First-principles data

amorphous Zr0.6Si0.4O1.22N0.52 on GaN
functional: r2SCAN with hybrid band edges
remark: a learned potential made the glass
ΔE$_v$ (barrier for holes from GaN into Zr$_{0.6}$Si$_{0.4}$O$_{1.22}$N$_{0.52}$): 0.333 eV

SiO$_2$/Si(110) abrupt interface with Ga substituted for Si, areal density 1.59 × 10¹⁴ cm⁻²
functional: HSE06 hybrid DFT
remark: includes band bending; an idealized interface; this method failed its lab check
electron potential energy step due to the dopant, SiO$_2$ side minus Si side: 0.23 eV